{"compound": "In7P2As5", "space_group": "R3m, #160", "system": "neutral point defect V_As (site 2 of 5), 42-atom cell", "method": "PBEsol", "remark": "doubtful: the moment doesn't fit the electron count, so bands are partly filled on this k-mesh", "net spin moment of the cell [μB]": 0.626, "largest spin moment on one atom [μB]": 0.038}
{"compound": "FeNiB2 (010)", "space_group": "Pmn21, #31", "system": "5.1 Å film", "method": "PBEsol", "work function [eV]": 4.6}
{"compound": "Mg2CdSnO4", "space_group": "Pm", "system": "neutral O vacancy (next to 1 Cd, 1 Mg and 2 Sn), 32-atom cell", "method": "HSE06@PBE", "calculated widest gap near the Fermi level [eV]": 0.860, "calculated gap between filled and empty levels [eV]": 0.860}
{"compound": "WMoN2", "space_group": "P3m1, #156", "method": "LDA", "lowest optical phonon at the zone centre (negative if imaginary) [cm⁻¹]": 91.43}
{"compound": "Ge5Sn", "space_group": "P3m1, #156", "system": "neutral point defect V_Ge (site 4 of 5), 24-atom cell", "method": "PBEsol", "density of states within about 0.4 eV of the Fermi level [states/eV per atom]": 0.245}
{"compound": "BN", "space_group": "F-43m", "system": "(110) surface, 6.4 Å film", "method": "LAK", "electron affinity [eV]": 3.7, "measured": "BN (cubic, F-43m): electron affinity = -0.3 eV"}
{"compound": "L10 NiFe (110)", "system": "3.5 Å film", "method": "RPBE", "density of states within about 0.2 eV of the Fermi level [states/eV per atom]": 0.967, "spin polarisation near the Fermi level [%]": -66.45, "largest spin moment on one atom [μB]": 2.863}
{"compound": "Cu2O", "space_group": "Pn-3m", "system": "(111) surface, 9.8 Å film", "method": "PET-OMAD-S+D3(BJ) (machine-learned potential)", "surface energy [J/m²]": 1.3}
{"compound": "B2 MgSc (110)", "space_group": "Pm-3m, #221", "system": "15.1 Å film", "method": "LDA", "work function [eV]": 3.9}
{"compound": "Cd2Zn3S4Se", "space_group": "R3m", "method": "LDA", "calculated smallest direct gap [eV]": 1.049}
{"compound": "Mg2TiGeO6", "space_group": "R3, #146", "method": "SevenNet-0 (machine-learned potential)", "formation energy [eV per atom]": -2.5}
{"compound": "WMo (001)", "space_group": "P21/m, #11", "system": "5.2 Å film", "method": "PBE", "work function [eV]": 4.1}